DFT results

[ωB97M-V//ωB97X-D3(BJ)] dissociative ionization of gas-phase IrH₂Cl by electron impact to give IrHCl⁺ + H + 2e⁻ (remark: not checked against measurements): thermodynamic energy threshold E_thr at 0 K = 12.09 eV
[ωB97X-D3(BJ)] gaseous YOCl⁻, doublet, anion of: chlorooxoyttrium: harmonic wave number ν̃ of vibration 1 of 3 in order of increasing energy = 137 cm^-1, harmonic wave number ν̃ of vibration 2 of 3 in order of increasing energy = 291 cm^-1, harmonic wave number ν̃ of vibration 3 of 3 in order of increasing energy = 812 cm^-1
[PBE0-D3(BJ)] gas-phase reaction SiI(CH3)3 → Si(CH3)3 + I (remark: not checked against measurements): reaction enthalpy at 298 K = 333.5 kJ mol⁻¹, ΔrS(298 K, 1 bar) = 137 J/(mol K)
[RPBE//r2SCAN+rVV10] amorphous InGaZnO₄ with a surface OH concentration of 6.9 per nm², reaction O-Mg(C5H5)* + H2O → O-Mg(OH)* + CpH (co-reactant's ligand exchange; following O-H* + MgCp2 → O-Mg(C5H5)* + CpH; the grafted Mg is bonded to one O and one OH of the surface), 1.16 nm² supercell (remark: r2SCAN+rVV10 missed its lab check on barriers; one patch of a glass that a learned potential made): activation barrier relative to the adsorbed state = 0.17 eV, apparent activation energy (TS relative to the separated reactants) = 0.12 eV, reverse reaction barrier relative to the adsorbed product state = 0.29 eV, energetic span δE, max(Ej − Ei) with state j after state i, desorption included = 0.17 eV
[B2GP-PLYP-D3(BJ)//ωB97X-D3(BJ)] dissociative electron capture by gaseous COS to give CS⁻ and atomic oxygen (remark: not checked against measurements): thermodynamic energy threshold E_thr at 0 K = 6.93 eV
[r²SCAN] alpha-quartz O₂Si, defect pair of B replacing Si and a Li interstitial, charge 0, C1 but nearly C2 symmetry, local vibrational mode: the highest of 4, mostly of atoms other than the defect's B, in a phonon gap (remark: its lab check passed, but had no case like this): mode frequency (harmonic) = 1030 cm^-1
[ωB97M-V//r2SCAN+rVV10] GaEt3 adsorbed on hydroxylated wurtzite ZnO(0001), with 5.6 bridging OH per nm², 0.92 intact molecules per nm² (remark: not checked against measurements; the slab has an unscreened polarization field; at best metastable, as a reacted form is lower in r2SCAN+rVV10; a bond of the surface opens): energy of adsorption, negative when adsorption is favorable = -1.83 eV
[B2GP-PLYP-D3(BJ)//ωB97X-D3(BJ)] dissociative (e,2e) reaction of gas-phase HOCH₂CH₂OH leading to neutral HOCHCH₂OH and the H⁺ ion, parent molecule: ethylene glycol (remark: this method's mean absolute error is over its lab check's limit): thermodynamic energy threshold E_thr at 0 K = 17.48 eV
[LC-ωPBE-D3(BJ)/SMD//B3LYP-D4] aqueous-phase Si–O bond scission in the SiO₂ cluster model SiF₃-OSiH₃ by HF in the presence of HCl, 3 extra explicit H2O, [preassociated etchant] = 1 M, associative alternative to the lowest-energy path found (remark: this method missed its lab check): ΔG‡ at 25 °C (maximum rise in G from the reactants or any prior minimum) = 56.6 kJ mol⁻¹
[r²SCAN] an O vacancy near the interface of amorphous Al2O3 on amorphous In3GaZn2O8, 6.6 Å into the amorphous In3GaZn2O8 from interface 2, total charge +2, reaction: H in the O vacancy + H on a nearby anion → the vacancy + H2 (remark: one path at one site in one model; only H's modes are counted; not checked against measurements): ΔZPE of the forward barrier for H = -0.123 eV, zero-point energy correction to the forward activation energy, with deuterium = -0.087 eV, zero-point vibrational energy correction to the reverse activation barrier, ordinary hydrogen (¹H) = -0.041 eV, ZPE correction to the reverse activation energy (D) = -0.029 eV, ZPE correction to ΔE_rxn with ordinary hydrogen (protium) = -0.082 eV, ΔZPE of reaction for D = -0.058 eV
[transition-state theory on optB88-vdW//r2SCAN+rVV10] clean TiN(100) surface, reaction [C6H18NSi2]* + Ru(EtCp)2 → EtCp* + [C6H18NSi2]Ru(EtCp) (Ru(EtCp)2 = bis(ethylcyclopentadienyl)ruthenium) at a full inhibitor layer of hexamethyldisilazane (bound by SiMe3(NHSiMe3) → Si2C6H18N* + ½ H2; 1.7 per nm²), 1.78 nm² surface unit cell, gas-phase pressure of 10 Pa (remark: not checked against measurements; from a constrained structure, not a true saddle; its electronic state is in doubt; the final products' energy is unknown; with estimated vibrations): log10 of the net turnover frequency in s⁻¹ at 150 °C, neglecting competing reactions = -61.3, log10 of the net turnover frequency in s⁻¹ at 250 °C, neglecting competing reactions = -49.7, log10 of the net turnover frequency in s⁻¹ at 350 °C, neglecting competing reactions = -41.8
[rev-vdW-DF2] adsorbed Sb atom (Sb_ad) on free-standing monolayer 1T-HfSe₂ (remark: its spin or shape changed in this method; not checked against measurements): binding energy of the free neutral atom to the sheet (positive if bound) = 0.91 eV
[HSE06 on r2SCAN geometries] amorphous In-Ga-Zn oxide (In:Ga:Zn = 1:3:2), O atom (bonded to 2 Ga and 1 Zn; 3.88 Å from the defect) at interstitial H (charge +1; as a hydroxyl; nearest metals Ga at 2.3 Å, Zn at 2.4 Å, Zn at 2.7 Å, Zn at 2.7 Å and Ga at 3.2 Å) (remark: such values missed their lab check; a learned potential made the glass): NQCC C_Q for ¹⁷O = 5.02 MHz
[r2SCAN+rVV10] XeF₂ on the 2×1 reconstructed Ge(100) surface terminated by one H per dimer atom, 0.78 intact molecules per nm² (remark: at best metastable, as a reacted form is lower in r2SCAN+rVV10): closest-contact distance between adsorbate F and surface Ge atoms not bonded to each other = 2.95 Å, largest change in Xe-F bond length on adsorption = 0.032 Å
[scalar-relativistic r2SCAN] an isolated pair of neutral Ca and Hf atoms, lowest electronic state found, classical scattering by the repulsive part of the potential, Ca striking Hf at rest, by laboratory energy (remark: not checked against measurements): elastic stopping cross section at 122 eV = 156 eV Å², elastic stopping cross section at 367 eV = 288 eV Å², elastic stopping cross section at 1225 eV = 522 eV Å², elastic stopping cross section at 3674 eV = 821 eV Å²
[r²SCAN] regular Si-O bond near the interface of HfO2/SiO2 on Si0.75Ge0.25(001) strained to Si, 0.5 Å into the amorphous SiO2 from interface 1, the upper (001) face of Si0.75Ge0.25 against SiO2, total charge 0, reaction: Si-O + H2 → Si-H + H-O (remark: one path at one site in one model; may include a change elsewhere in the stack; not checked against measurements): relative energy of the transition state (zero: separated neutral site and H₂ gas molecule) = 2.03 eV, formation energy of the final state from the neutral site and gas-phase H₂ = 1.13 eV
[ωB97M-V//r2SCAN+rVV10 with a CCSD(T) cluster correction] H-covered Si(001)-2×1, with its top three layers of Ge, reaction H* + H* → H2(g) (recombinative desorption; both atoms leave one Ge atom) with both atoms from the first of two neighbouring top atoms that aren't dimerised (GeH-H and GeH-H), 2.36 nm² supercell (remark: r2SCAN+rVV10 missed its lab check on barriers): reaction barrier = 1.83 eV, reverse reaction barrier relative to the adsorbed product state = 0.56 eV
[GGA-PBEsol] lithium adatom on the aluminum/lithium-terminated (111) face of L1_2-ordered Al₃Li, surface atoms displaced to the lowest-energy structure found in the as-cut cell (remark: the same calculation in r2SCAN missed its lab check on pure metals' adatoms; this form of the face wouldn't be stable in equilibrium): migration energy Em for motion along [10-1] = 0.27 eV, migration barrier perpendicular to [10-1] = 0.28 eV
[HSE] single Au adatom on a suspended As monolayer with the buckled hexagonal structure (remark: not checked against measurements): neutral defect formation energy referenced to fcc Au = 1.77 eV
[HSE] amorphous indium gallium zinc oxide (In:Ga:Zn = 5:1:6 in atomic ratio) with interstitial fluorine, mean over 3 sites with 1 In + 1 Ga + 1 Zn around the defect's anion, Fermi level at the conduction band minimum, against ½F2 (remark: a learned potential made the glass; not checked against measurements): ΔEf (charge -1) = -2.71 eV
[HSE06 on r2SCAN geometries] hexagonal indium nitride (InN) [P6₃mc], growth-type intrinsic stacking fault (I1) on (0001), 2% in-plane biaxial tension (strain) (remark: not checked against measurements): fault energy per unit area = 66.9 mJ/m²
[HSE06+rVV10 on r2SCAN+rVV10 geometries] one Ta atom on free-standing monolayer 1H-MoS2 with a vacancy of one Mo and all its six S neighbours, where it lands, in a periodic sheet of 74 atoms: highest occupied eigenvalue aligned to the electrostatic vacuum potential on the atom's side = -6.12 eV, lowest unoccupied level relative to vacuum on the atom side = -5.78 eV
[HSE06 on r2SCAN geometries] a-In–Ga–Zn–O with cation ratio In:Ga:Zn = 1:1:4, Zn atom (with a share of the trapped electrons; neighbours O at 1.87, 2.00 and 2.49 Å; nearest metal Zn at 2.48 Å; 1.58 Å from the defect) at an O vacancy holding one H (charge -1; as H on metal; the missing O was bonded to 1 In, 1 Ga and 2 Zn; nearest metals Zn at 1.6 Å, In at 1.6 Å, Zn at 2.1 Å, Zn at 2.4 Å and Ga at 2.9 Å) (remark: such values missed their lab check; a learned potential made the glass; it may ionize in a larger cell; metals trap two of the electrons, and in HSE06 such forms are almost never as stable as charge +1): ⁶⁷Zn NMR quadrupolar coupling parameter C_Q = 40.5 MHz, asymmetry parameter η of the electric field gradient tensor = 0.54
[PBEsol ΔSCF on r2SCAN+rVV10 geometries] pristine cobalt (0001) substrate, C atom (in C4H4S; bonded to H and 2 C, and to Co of the surface; C-C 1.41 to 1.45 Å, C-surface Co 2.06 Å) of reacted thiophene (rearranged), at a coverage of 1.19/nm² (remark: not checked against measurements; other products may be lower): core-level C 1s binding-energy shift (relative to C bonded to H and 2 C in gaseous thiophene, after adding the adsorbate-free surface's work function) = -1.20 eV
[transition-state theory on rev-vdW-DF2//r2SCAN+rVV10] clean (0001) surface of ruthenium, reaction C5H9O2* → C4H9* + CO2 at a full inhibitor layer of pivalic acid (bound by tBuCOOH → C5H9O2* + ½ H2; 3.8 per nm²), surface cell area 1.57 nm² (remark: r2SCAN+rVV10 missed its lab check on layers' densities and losses; a higher saddle may lie on the way; faster ways of decomposing weren't searched; other bonds change too; the loss may only thin the layer; with estimated vibrations): log10 of the net turnover frequency in s⁻¹ at 150 °C, neglecting competing reactions = -4.6, log10 of the net turnover frequency in s⁻¹ at 250 °C, neglecting competing reactions = -1.2, log10 of the net turnover frequency in s⁻¹ at 350 °C, neglecting competing reactions = 1.1, log10 of the net turnover frequency in s⁻¹ at 450 °C, neglecting competing reactions = 2.8
[DLPNO-CCSD(T)/CBS//B3LYP-D4 plus ωB97M-V/SMD solvation] aqueous cleavage of the B-N bond of B(OH)2-NHBH2 (a cluster model of boron nitride) by HF, extra explicit waters: 3, etchant: 1 M, mechanism: associative (remark: this method missed its lab check; the change with temperature is unreliable): log10(k_Eyring/s⁻¹) per bond at 80 °C with 1 mol/L etchant = 0.5
[r2SCAN+rVV10] cubic TaN(100) from a bare start, with 2.6 N per nm² substituted, each by 3 Cl, 0.77 nm² supercell (remark: r2SCAN+rVV10's magnetism here may be an artefact; the starting surface has a lower form): surface work function = 5.59 eV, work function change relative to the unmodified surface = 2.47 eV
[r²SCAN] interstitial O in a stack of amorphous HfO₂ sandwiched between TiN(001) electrodes, 1.7 Å from the outermost electrode layer at interface 1, areal density 8.6×10¹³ cm⁻² (remark: one site in one model; the defect moves or rebonds away from this site): number of electrons the electrode gains from the defect, from Bader analysis = -0.92, d_min of the O atom (bond to Ti) = 1.89 Å, Bader charge on O = -1.27 e
[r2SCAN-D4/SMD//B3LYP-D4] F⁻-mediated splitting of Si(OH)₃-OSi(OH)₃ (SiO₂ model cluster) at its Si–O bond under aqueous conditions, extra explicit waters: 4, etchant: 1 M, mechanism: associative (remark: this method missed its lab check): Gibbs energy change ΔG for forming the prereaction complex from the separated reactants at 25 °C = -22.3 kJ mol⁻¹, relative Gibbs energy of TS1 (Si-F formation, 25 °C, separated reactants taken as zero) = 11.5 kJ mol⁻¹, Gibbs free energy change for forming the intermediate adduct from the separated reactants at 25 °C = -2.5 kJ mol⁻¹, relative free energy of TS2 at 25 °C (Si-O cleavage, separated reactants taken as zero) = 35.9 kJ mol⁻¹, ΔGPC relative to isolated reactants (T = 25 °C) = 2.1 kJ mol⁻¹
[rev-vdW-DF2] pristine (110) facet of Mo, ordered monolayer of the phosphonic acid C18H39O3P (R-PO(OH)2 → RPO3H* + ½ H2, R = octadecyl), molecules packed at 4.77 per nm², 1 to a cell (remark: not checked against measurements): reaction energy per molecule relative to the uncoated surface and gas-phase molecules (negative = favorable) = -4.34 eV, energy change per unit area on reaction of the gas with the uncoated surface (negative if energy is released) = -20.7 eV/nm², substrate workfunction (WF) before SAM deposition = 4.82 eV
[LAK on r2SCAN geometries] amorphous In-Ga-Zn oxide (In:Ga:Zn = 4:1:1), In atom (bonded to 6 O; 3.65 Å from the defect) at an O vacancy holding one H (charge -1; as H on metal; the missing O was bonded to 2 In and 2 Ga; nearest metals Ga at 1.8 Å, Ga at 2.2 Å, In at 2.3 Å, In at 2.3 Å and Ga at 3.4 Å) (remark: such values missed their lab check, which had only other elements; a learned potential made the glass; the structure isn't a minimum in HSE06; it may ionize in a larger cell; metals trap two of the electrons, and in HSE06 such forms are almost never as stable as charge +1; the sign means little, as η is near 1): nuclear quadrupole interaction constant C_Q(¹¹⁵In) = 197 MHz
[GGA-PBEsol] cubic Rh [Fm-3m], single B-step kink (close-packed step, triangular microfacet) on (111), from the unreconstructed (9 11 5) vicinal surface, kink spacing 6.7 Å, terrace width 7.7 Å: kink relaxation energy (unrelaxed minus relaxed) = 21 meV, number of missing neighbors within 3.20 Å per kink, in excess of those of the straight step = 1